Simulation summary

compound & symmetry & theory & result \\
\hline
oxygen difluoride & Pnma & r²SCAN+rVV10 & volume 13.1 Å³/atom \\
NaDySeS & R3m & r2SCAN meta-GGA & formation energy -2.07 eV/atom \\
Eu$_{2}$O$_{2}$Br & C2/m & r2SCAN meta-GGA & nearest neighbours (Eu–O) 2.25 Å; nearest neighbours (Eu–Br) 3.28 Å \\
LaCu$_{3}$Al$_{2}$ & Cmmm & r2SCAN meta-GGA & states at the Fermi level 0.42 per eV per atom \\
C$_{24}$H$_{32}$CuN$_{4}$O$_{6}$ & P$\bar{1}$ & r²SCAN+rVV10 & mean Bader charge (N) -1.33 e; mean Bader charge (H) 0.14 e; mean Bader charge (Cu) 1.18 e; mean Bader charge (C) 0.30 e; mean Bader charge (O) -1.26 e \\
La$_{2}$WO$_{6}$ & Pbca & r2SCAN meta-GGA & mean Bader basin volume (La) 18.4 Å³; mean Bader basin volume (W) 9.0 Å³; mean Bader basin volume (O) 14.1 Å³ \\
LaGaBiSb & C222$_{1}$ & r²SCAN+rVV10 & elastic constant (C11) 109 GPa; elastic constant (C12) 29.5 GPa; elastic constant (C13) 57.2 GPa; elastic constant (C22) 105 GPa; elastic constant (C23) 28.1 GPa; elastic constant (C33) 113 GPa \\
Y$_{3}$IrGa$_{3}$Sn$_{2}$ & P$\bar{6}$2m & r2SCAN meta-GGA & states at Fermi level with spin-orbit coupling 0.23 per eV per atom \\
Np(P$_{2}$S$_{6}$)$_{2}$ & I4$_{1}$/a & r2SCAN meta-GGA & bulk over shear modulus 3.51; longitudinal sound speed 3.26 km/s; transverse sound speed 1.48 km/s; mean sound speed 1.67 km/s; Debye temperature 170 K; minimum lattice thermal conductivity 0.40 W/(m K) \\
C8H12CuN18O6 & P-1 & r²SCAN+rVV10 & magnetic moment 0.02 μB/atom \\
Zr3Ta3FeGa2 & P-62m & r2SCAN meta-GGA & magnetic moment 0.00 μB/atom \\
TiNbCP & P6$_{3}$mc & r2SCAN meta-GGA & mean Bader charge (Ti) 1.63 e; mean Bader charge (Nb) 1.57 e; mean Bader charge (C) -1.91 e; mean Bader charge (P) -1.29 e \\
Ba$_{2}$Pt$_{6}$SiB & R$\bar{3}$m & r2SCAN meta-GGA & mean Bader basin volume (Ba) 22.7 Å³; mean Bader basin volume (Pt) 21.2 Å³; mean Bader basin volume (Si) 11.7 Å³; mean Bader basin volume (B) 7.0 Å³ \\
Nd$_{2}$(C$_{2}$O$_{4}$)$_{3}$·6H$_{2}$O & P$\bar{1}$ & r²SCAN+rVV10 & bulk modulus 34 GPa \\
scandium monotelluride & P4/nmm & r²SCAN+rVV10 & colour CIELAB (L*) 54; colour CIELAB (a*) 0.00; colour CIELAB (b*) -10; colour CIELAB (C*) 10 \\
YCu$_{5}$S$_{4}$ & Immm & r2SCAN meta-GGA & distance to the next valence band 0.09 eV \\